Formula & Case & Theory & Remark & Result \\
\hline
aqueous Si-O scission with OH⁻ as the etching species (Si(OH)F2-OSiH3 cluster for SiO2) & 2 further explicit waters, etchant at 1 mol/L, associative path & LC-ωPBE-D3(BJ)/SMD//B3LYP-D4 & this method missed its lab check & free energy of the pre-reaction complex with respect to the isolated reactants at 25 °C -44.3 kJ/mol; ΔG(separated reactants → TS1) for Si-O formation with 2 H transfers at 25 °C 7.5 kJ/mol; relative Gibbs energy of the intermediate adduct (25 °C, separated reactants taken as zero) -64.3 kJ/mol; free energy of the second transition state (Si–O bond breaking) relative to the isolated reactants at 25 °C -8.5 kJ/mol; G_rel of the product complex (25 °C, reference: infinitely separated reactants) -53.7 kJ/mol \\
Ga–O bond cleavage in GaCl2(H2O)-OGa(OH)2(H2O) (a cluster model of Ga2O3) by H2O2 in aqueous solution with the reagent's O–O bond left intact & 3 further explicit waters, etchant at 1 mol/L, a path on which the metal first binds the new group & LC-ωPBE-D3(BJ)/SMD//B3LYP-D4 & this method missed its lab check; includes the metal's uptake of water; the metal may hold too few waters; forms with a further bridge, which can be much lower, were left out & free energy of the pre-reaction complex with respect to the isolated reactants at 25 °C -2.4 kJ/mol; G(TS1) − G(separated reactants) for Ga–O bond formation with H transfer at 25 °C 31.0 kJ/mol; G_rel of the intermediate after coordination of a new non-water ligand to the metal and before bond cleavage (25 °C, reference: separated reactants) 0.2 kJ/mol; free energy of the second transition state (Ga–O bond breaking) relative to the isolated reactants at 25 °C 40.7 kJ/mol; G_rel of the product complex (25 °C, reference: infinitely separated reactants) 19.2 kJ/mol \\
aqueous-phase attack of the H2PO4⁻ ion that cleaves the Si–N bond of Si(NH2)F2-N(SiH3)2 (a cluster representing silicon nitride) & 3 further explicit waters, etchant at 1 mol/L, associative path & ωB97M-V/C-PCM//B3LYP-D4 & this method missed its lab check & free energy of the pre-reaction complex with respect to the isolated reactants at 25 °C 27.0 kJ/mol; ΔG for forming the first intermediate, an adduct, from the separate reactants at 25 °C -8.5 kJ/mol; free energy at 25 °C of the second activated complex (2 hydrogen transfers) relative to the sum of the individual reactant free energies 10.5 kJ/mol; relative Gibbs energy of the adduct INT2 (25 °C, separated reactants as zero) -26.1 kJ/mol; Gibbs energy ΔG of transition state 3 (silicon–oxygen bond formation) at 25 °C with respect to the reactants at infinite separation -5.7 kJ/mol; G(INT3, adduct) − G(separated reactants) at 25 °C -29.0 kJ/mol \\
aqueous cleavage of the Si-C bond of SiF3-CH2SiH3 (a cluster model of SiC or SiCO) by water (helped by NH3) & 3 further explicit waters, etchant at 1 mol/L, associative path & ωB97M-V/C-PCM//B3LYP-D4 & this method missed its lab check & free energy of the pre-reaction complex with respect to the isolated reactants at 25 °C 39.5 kJ/mol; G(TS1) − G(separated reactants) for Si–O bond formation with H transfer at 25 °C 37.0 kJ/mol; relative Gibbs energy of the intermediate adduct (25 °C, separated reactants taken as zero) -11.3 kJ/mol; Gibbs energy of the second transition state relative to the separated reactants, Si–O forms, Si–C breaks and H transfer, 25 °C 121.4 kJ/mol; G_rel of the product complex (25 °C, reference: infinitely separated reactants) -111.8 kJ/mol \\
the aqueous oxidation of the Ge-Ge bond of Ge(OGeH3)2(GeH3)-GeH3 (a cluster model of germanium under its native oxide) by H2O2 & 3 further explicit waters, etchant at 1 mol/L, multistep oxidation & ωB97M-V/C-PCM//B3LYP-D4 & this method missed its lab check & free energy of the pre-reaction complex with respect to the isolated reactants at 25 °C 32.9 kJ/mol; relative Gibbs energy of the intermediate adduct (25 °C, separated reactants taken as zero) 92.9 kJ/mol; ΔG(TS2) vs. separated reactants (Ge–O forming, Ge–Ge and O–O breaking, 25 °C) 127.9 kJ/mol; G_rel of the product complex (25 °C, reference: infinitely separated reactants) -351.8 kJ/mol \\
H3O⁺-assisted cleavage of the Sc–N bond by HF in water for the ScF2(H2O)-NHSc(OH)2(H2O) cluster model of ScN & 3 further explicit waters, etchant at 1 mol/L, its parts already together, a path on which the metal first binds the new group & ωB97M-V/C-PCM//B3LYP-D4 & this method missed its lab check; includes the metal's uptake of water; the metal may hold too few waters; forms with a further bridge, which can be much lower, were left out & free energy of the pre-reaction complex with respect to the isolated reactants at 25 °C -199.7 kJ/mol; relative Gibbs energy of TS1 (Sc-F formation, 25 °C, separated reactants taken as zero) -160.6 kJ/mol; G_rel of the intermediate after coordination of a new non-water ligand to the metal and before bond cleavage (25 °C, reference: separated reactants) -228.0 kJ/mol; G(TS2) − G(separated reactants) for Sc–N bond breaking with H transfer at 25 °C -169.4 kJ/mol; G_rel of the product complex (25 °C, reference: infinitely separated reactants) -307.1 kJ/mol \\
aqueous cleavage of the In-O bond of In(OH)2(H2O)-OGa(OH)2(H2O) (a cluster model of an oxide of In, Ga, Zn or Sn, such as IGZO or ITO) by oxalic acid & 3 further explicit waters, etchant at 1 mol/L, a path on which the metal first binds the new group & ωB97M-V/SMD//B3LYP-D4 & this method missed its lab check; includes the metal's uptake of water; the metal may hold too few waters; forms with a further bridge, which can be much lower, were left out & free energy of the pre-reaction complex with respect to the isolated reactants at 25 °C -71.3 kJ/mol; G(TS1) − G(separated reactants) for In–O bond formation with H transfer at 25 °C -12.3 kJ/mol; relative free energy ΔG of IM1 at 25 °C (bond still intact, new ligand other than water at the metal centre, separated reactants taken as zero) -97.1 kJ/mol; Gibbs free energy of TS2 (In–O bond formation) relative to the separated reactants at 25 °C -59.8 kJ/mol; relative Gibbs energy of TS3 (In-O scission, 25 °C, separated reactants = 0) -62.8 kJ/mol \\
the aqueous cleavage of the Hf-O bond of Hf(OH)3-OHf(OH)3 (a cluster model of HfO2) by HF2⁻ & 3 further explicit waters, etchant at 1 mol/L, a path on which the metal first binds the new group & ωB97M-V/SMD//B3LYP-D4 & this method missed its lab check; includes the metal's uptake of water; the metal may hold too few waters; forms with a further bridge, which can be much lower, were left out & free energy of the pre-reaction complex with respect to the isolated reactants at 25 °C -90.2 kJ/mol; G(TS1) − G(separated reactants) for Hf–F bond formation with H transfer at 25 °C -79.3 kJ/mol; relative free energy ΔG of IM1 at 25 °C (bond still intact, new ligand other than water at the metal centre, separated reactants taken as zero) -145.8 kJ/mol; Gibbs free energy of TS2 (Hf–F bond formation) relative to the separated reactants at 25 °C -112.3 kJ/mol; G(INT2) − G(separated reactants) at 25 °C (bond intact, new non-aqua ligand on the metal) -186.8 kJ/mol; relative Gibbs energy of TS3 (Hf-O scission, 25 °C, separated reactants = 0) -126.2 kJ/mol \\
the aqueous oxidation of the Si-Si bond of SiF-Si at a corner of a ten-atom cage cut from silicon and capped with H, as on a (111) face (a cluster model of silicon) by peracetic acid with HF & 3 further explicit waters, etchant at 1 mol/L, its parts already together, multistep oxidation & PBE0-D3(BJ)/SMD//B3LYP-D4 & this method missed its lab check & free energy of the pre-reaction complex with respect to the isolated reactants at 25 °C 20.5 kJ/mol; ΔG(separated reactants → TS1) for Si-O formation with 3 H transfers at 25 °C 69.0 kJ/mol; relative Gibbs energy of the intermediate adduct (25 °C, separated reactants taken as zero) 63.6 kJ/mol; relative free energy ΔG of transition state 2 (2 H transfers accompanying Si–O formation and rupture of Si–Si and O–O) at 25 °C with the separated reactants taken as zero 76.9 kJ/mol; G_rel of the product complex (25 °C, reference: infinitely separated reactants) -458.5 kJ/mol \\
oxidation of GeH(SiH3)(OH)-SiH3 (cluster model of SiGe) at the Ge-Si bond by CH₃CO₃H in the presence of HF in water & 3 further explicit waters, etchant at 1 mol/L, its parts already together, multistep oxidation & LC-ωPBE-D3(BJ)/SMD//B3LYP-D4 & this method missed its lab check & free energy of the pre-reaction complex with respect to the isolated reactants at 25 °C 17.1 kJ/mol; ΔG(separated reactants → TS1) for Si-O formation with 3 H transfers at 25 °C 65.1 kJ/mol; Gibbs energy of the uncleaved intermediate referenced to infinitely separated reactants at 25 °C 65.9 kJ/mol; Gibbs energy of the second transition state relative to the separated reactants (Ge-O forms, Ge-Si breaks, O-O breaks and 3 H transfers, 25 °C) 99.4 kJ/mol; G_rel of the product complex (25 °C, reference: infinitely separated reactants) -435.0 kJ/mol \\
the aqueous cleavage of the Si-O bond of Si(CH=CH2)(CH3)2-OSiH3 (a cluster model of a silylated oxide or low-k film) by water & 3 further explicit waters, in pure water, direct path with no adduct & PBE0-D3(BJ)/SMD//B3LYP-D4 & this method missed its lab check & free energy of the pre-reaction complex with respect to the isolated reactants at 25 °C 18.3 kJ/mol; G(TS) − G(separated reactants) at 25 °C for forming Si-O, breaking Si-O and transferring 4 H 134.8 kJ/mol; G_rel of the product complex (25 °C, reference: infinitely separated reactants) 25.4 kJ/mol \\
oxidation of the Si–Ge bond in the SiGe cluster model Si(GeH3)(OH)2-GeH3 by H2SO5 in aqueous solution & 3 further explicit waters, etchant at 1 mol/L, its parts already together, multistep oxidation & ωB97M-V/C-PCM//B3LYP-D4 & this method missed its lab check & free energy of the pre-reaction complex with respect to the isolated reactants at 25 °C 11.6 kJ/mol; G(TS1) − G(separated reactants) for Si–O bond formation with H transfer at 25 °C 54.3 kJ/mol; relative Gibbs energy of the intermediate adduct (25 °C, separated reactants taken as zero) 52.6 kJ/mol; relative Gibbs energy of transition state 2 (separated reactants = 0), Ge–O formation with Si–Ge and O–O cleavage and 2 H transfers, 25 °C 79.8 kJ/mol; G_rel of the product complex (25 °C, reference: infinitely separated reactants) -467.1 kJ/mol \\